Simulation summary

Task: estimate the RPBE result for B interstitial at the (114)[1-10] symmetric tilt GB in C11b WSi₂ (1 solute atom per 0.82 nm²) (remark: not checked against measurements).
Answer: segregation energy at the most stable site, relative to an interstitial site in bulk WSi₂ (negative = favourable) -1.79 eV

Q: What does HSE06 ΔSCF on r2SCAN+rVV10 geometries give for a Cl atom (bonded to Ga of the surface) of reacted Si2Cl6 (split into Cl5Si2 (on As) and Cl (on Ga)) on clean In₀.₅Ga₀.₅As(110) (surface concentration Γ = 0.69 nm⁻²) (remark: its lab check passed, but had no case like this; the alloy is an ordered stand-in; other products may be lower)?
A: The Cl 2p3/2 core ionization energy (relative to the vacuum level of the surface with no adsorbate, calibrated using one experimental peak) is 202.77 eV.

Q: What does HISS + one-dimensional multiphonon theory with HSE06 coupling give for a vacancy of As next to interstitial H in zinc-blende GaAs (F-43m) (net spin 1 μB at charge -1 and 0 μB at charge -2) (remark: one charge is never the lowest (negative U); the same atoms are lower as another defect; one vibration describes it poorly; such values missed their lab check badly, and real capture can be far faster)?
A: The direct NMP electron capture cross section, 300 K, charge state -1 is 6.9e-19 cm².

Q: What does RPBE give for Co adatom at a close-packed Ta(110) step (remark: the same calculation in r2SCAN+rVV10 missed its lab check on barriers; functionals disagree on its spin)?
A: The energy barrier for adatom hops across the upper terrace is 0.501 eV, the step-edge diffusion barrier (hopping along the step's foot) is 0.477 eV, the step-descent barrier by hopping, from the upper step edge is 1.221 eV, the saddle-point energy for hopping down the step relative to the terrace-diffusion saddle point is 0.733 eV, the step-down diffusion barrier via atomic exchange, relative to the upper-edge site is 0.712 eV and the Ehrlich–Schwöbel barrier via atomic exchange (saddle-point energy at the step minus that on the terrace) is 0.225 eV.

Q: What does BEEF-vdW on rescaled rev-vdW-DF2 geometries give for one Pd atom replacing one Sc atom 2.6 Å under the Sc-terminated (010) face of ScSi (cell axes ordered c < a < b) (remark: the same calculation in rev-vdW-DF2 missed its lab check on pure metals)?
A: The substitutional energy of Pd at the Sc site (μ_Pd and μ_Sc from the pure solids) is 1.46 eV and the segregation energy E_seg with respect to the same type of site at a depth of 4.8 Å (negative if this site is favoured) is 0.05 eV.

Q: What does r2SCAN ΔSCF on r2SCAN+rVV10 geometries give for an O atom (bonded to O and Si of the surface) of reacted atomic O (turned into HO2 (with OH from the slab, on Si)) on α-quartz SiO2(10-10) with 7.6 vicinal silanols per nm² (coverage 0.76 per nm²) (remark: not checked against measurements; other products may be lower)?
A: The ΔBE_initial(O 1s) vs. O bonded to 2 H in H₂O(g) is 1.98 eV.

Task: estimate the RPBE//rev-vdW-DF2 result for the dissociation of Si(CH₃)₃(OC(CH₃)(CHC(CH₃)(O)))* into Si(CH₃)₂(OC(CH₃)(CHC(CH₃)(O)))* and CH₃* on Cu(111) (remark: the reactant is unbound in this method, so this means little).
Answer: energy barrier for the surface reaction from the adsorbed initial state 2.37 eV

Task: estimate the PBEsol result for the band of the antisymmetric N-H stretch of weakly hydrogen-bonded NH2 bonded to Si (one mode per cell) at the reacting site after the step N-H* + Hf(NMe2)4 → N-Hf(NMe2)3* + HNMe2 on a-Si₃N₄ surface model with NH₂ and NH terminations (areal densities of 4.3 and 4.3 nm⁻², respectively) (cell area 1.2 nm²) (remark: not checked against measurements; one small patch, and a learned potential made the glass; the product may have lower forms; rough, from few k-points).
Answer: in-plane infrared intensity Ix + Iy per cell 74 km/mol

Task: estimate the HSE06 result for Sb at the Cd position (Sb_{Cd}) in zinc-blende CdTe (total magnetic moment 1 μB for q = +2 and 0 μB for q = +1) (remark: such values missed their lab check).
Answer: lattice relaxation energy in charge state +2, starting from the relaxed structure of charge state +1 0.21 eV, electron–phonon coupling strength (Huang–Rhys factor) in charge state +2, from the geometry of charge state +1 15, accepting-mode phonon energy ħΩ for charge state +2, along the +2/+1 configuration coordinate 12 meV, lattice relaxation energy in charge state +1, starting from the relaxed structure of charge state +2 0.24 eV, electron–phonon coupling strength (Huang–Rhys factor) in charge state +1, from the geometry of charge state +2 17 and accepting-mode phonon energy ħΩ for charge state +1, along the +2/+1 configuration coordinate 13 meV

Q: What does PBEsol ΔSCF on r2SCAN+rVV10 geometries give for an N atom (in C8H26HfN4; bonded to 2 C and Hf; one of 2 alike) of reacted Hf(NMe2)4 (turned into C8H26HfN4 (with H2 from the slab, on O)) on AlN(0001) with 0.75 ML OH and 0.25 ML H₂O together capping every top Al atom (surface concentration Γ = 1.00 nm⁻²) (remark: its lab check passed, but had no case like this; the slab has an unscreened polarization field; the surface is metastable, as it has a lower form; the slab's own field lowers the top's lines by roughly 0.55 eV against the substrate's; other products may be lower)?
A: The N 1s core ionization energy (relative to the vacuum level of the surface with no adsorbate, calibrated using one experimental peak) is 403.75 eV and the N 1s core-level shift with respect to the substrate line is 1.84 eV.

Q: What does HSE06 give for the Ti–Al complex (Ti_{Mg}–Al_{Mg}) in periclase (MgO) (charge 0, spin 3/2, about C2v symmetry, nucleus: Ti with 6 O at 2.23 to 2.24 Å, part of the defect and with the most spin) (remark: transition-metal guests' couplings missed their lab check; much of the isotropic part may be the PAW potential's error; the orbital term is left out, and may be large)?
A: The isotropic part of the ⁴⁷Ti hyperfine tensor is 25.9 MHz.

Task: estimate the optB88-vdW//rev-vdW-DF2 result for the reaction Ni(iPr-amd)2* → Ni(CH3CH(CH3)NC(CH3)NC(CH3)CH3)(iPr-amd)* + H* on Al/Ni-terminated NiAl(110) precovered with 7.3 CH3 per nm² (1.64 nm² cell, iPr-amd: N,N'-diisopropylacetamidinate) (remark: the same calculation in rev-vdW-DF2 missed its lab check on clean surfaces' barriers).
Answer: energy barrier for the surface reaction from the adsorbed initial state 1.31 eV and transition-state energy relative to the gas-phase reactant -0.13 eV

Q: What does r2SCAN+rVV10 give for oxygen vacancy near the Si₄O₅N₂/Si(001) interface (0.8 Å into the amorphous Si4O5N2 from interface 1, total charge 0, reaction: among the atoms of Si-Si + HF, a step that breaks F-H and forms Si-F and Si-H) (remark: one path at one site in one model; a more direct path may be much lower; an end point may not be fully relaxed; may include a change elsewhere in the stack; the climb out of an intermediate well exceeds this barrier; more than one step, with one saddle converged; not checked against measurements)?
A: The ETS − EIS is 0.15 eV.

Q: What does RPBE give for cubic LiF (Fm-3m, cubic) (under uniaxial tension along [100], all other stress components relaxed) (remark: past the first instability in r2SCAN)?
A: The true tensile stress σ at ε = 14.4% is 3.38 GPa, the true tensile stress σ at ε = 15% is 3.38 GPa, the true tensile stress σ at ε = 17.5% is 3.34 GPa and the true tensile stress σ at ε = 20% is 3.21 GPa.

Q: What does ωB97X-D3(BJ) give for the TS of the silylation Mo(CH₂CHCH₂)₄(g) + Si₂H₆(g) → Mo(CH₂CHCH₂)₃(SiH₃)(g) + SiH₃CH₂CHCH₂(g) (on the singlet potential energy surface)?
A: The Mayer bond order of the longer additional C-Si bond between the two reactants is 0.18 and the Hirshfeld group charge Q of the atoms originating from the first reactant is 0.24 e.

Task: estimate the HSE06 on r2SCAN geometries result for Ti substituting for C at the 30° Shockley partial in cubic C (Fd-3m, cubic) (Burgers vector 1/6⟨112⟩, line along ⟨110⟩, glide plane (111), core structure: glide set, with its core atoms paired along the line, one defect per 10.1 Å of line) (remark: the same calculation in r2SCAN missed its lab check in Si).
Answer: Eb to the dislocation (q = 0, Eb > 0 attractive) 3.89 eV and Eb to the dislocation (q = -1, Eb > 0 attractive) 4.23 eV

Task: estimate the rev-vdW-DF2 result for Cl transfer to the surface (AlCl₃* → AlCl₂* + Cl*) on the Al-terminated Al₃Ta(110) slab with a preadsorbed Br layer of 7.2 atoms nm⁻² (surface cell area 1.4 nm²) (remark: this method missed its lab check on clean surfaces' barriers; the layer has a lower arrangement that the search missed; the surface itself rearranges; may include a further rebuilding of the surface; it binds differently on the clean surface).
Answer: change in apparent activation energy relative to the clean surface, both measured from the gas phase 1.60 eV

Task: estimate the all-electron r2SCAN ΔSCF on r2SCAN+rVV10 geometries result for a Br atom (bonded to Ga; one of 3 alike) of gaseous gallium tribromide (GaBr3) (free molecule) (remark: its lab check passed, but lacked some of these elements).
Answer: chemical shift ΔEb of the bromine 3d5/2 binding energy relative to bromine bonded to hydrogen in HBr vapour -0.97 eV

Task: estimate the r2SCAN+rVV10 result for polar o-HfO₂ co-doped on the cation sublattice with Y (12.5%) and W (6.25%) (zero stress, single Hf₂₆Y₄W₂O₆₄ SQS cell, homogeneous polarization switching with polar and spacer layers interchanged) (remark: not checked against measurements).
Answer: relative energy of the reversed state (initial state = 0, dopants not redistributed) 6.5 meV per formula unit and Ps along c (ΔP/2) 48.8 μC/cm2

Task: estimate the r²SCAN result for an unsupported (110) film with a thickness of 1.48 nm, made of cubic AlOs (Pm-3m, cubic) (7-layer slab) (remark: this method missed its lab check on elements' work functions).
Answer: work function Φ 4.88 eV

Task: estimate the detailed balance with unit sticking on optB88-vdW//rev-vdW-DF2 result for surface-bound SiBr₃I on silicon-terminated Mo₅Si₃(110) (remark: the same calculation in rev-vdW-DF2 missed its lab check on binding energies).
Answer: log10 k_des(200 °C) in s⁻¹ 8.7, log10 k_des(300 °C) in s⁻¹ 10.0 and log10 k_des(400 °C) in s⁻¹ 11.0

Q: What does harmonic transition-state theory on r2SCAN+rVV10//rev-vdW-DF2 give for the formation of SiHI₂* and H* from SiH₂I₂* on the Co/Si-terminated CoSi(100) slab with I preadsorbed at an areal density of 5.1 nm⁻² (surface cell area 1.17 nm²) (remark: the same calculation in rev-vdW-DF2 missed its lab check on clean surfaces' barriers; it may split as it lands; the layer rearranges into a higher form than its reference, and a lower one may exist; the search may have missed a lower arrangement of the layer; the slab's lower magnetic state isn't used)?
A: The log10 of the rate constant of the forward reaction in s⁻¹ at 200 °C is 9.8, the log10 of the rate constant of the forward reaction in s⁻¹ at 300 °C is 10.3 and the log10 of the rate constant of the forward reaction in s⁻¹ at 400 °C is 10.7.

Task: estimate the LAK with a full core hole on r2SCAN geometries result for an O atom (neighbours Ga at 1.90 Å (which has 5 O), Zn at 1.99 Å (4 O), Zn at 2.08 Å (5 O), In at 2.48 Å (6 O)) in a-In–Ga–Zn–O with cation ratio In:Ga:Zn = 3:1:2 (quenched sample no. 5, free of defects, convolved with a 1 eV broadening function, energies calibrated on the observed peak of ZnO) (remark: such values missed their lab check; a learned potential made the glass).
Answer: rising-edge energy at 0.25 Mb in the O K-edge absorption spectrum 532.17 eV, absorption-weighted mean photon energy ⟨E⟩ at the O K edge from 528 to 548 eV 538.57 eV, E_peak (O K-edge XAS, peak 1 of 2) 534.2 eV and O K-edge absorption peak energy (2nd of 2 peaks) 536.8 eV

Task: estimate the HSE06 result for Al on Sn's site next to Al on Sn's site in rutile SnO2 (P42/mnm) (charge 0, spin 1, about C1 symmetry, nucleus: Al with 6 O at 1.87 to 2.17 Å, part of the defect, 2.17 Å from the atom with the most spin) (remark: the isotropic part lacks core polarization).
Answer: smallest-magnitude principal value of the ²⁷Al hyperfine tensor -4.49 MHz, ²⁷Al principal hyperfine constant Aii (middle in magnitude) -5.97 MHz and aluminum-27 A-tensor principal value with the largest magnitude -6.08 MHz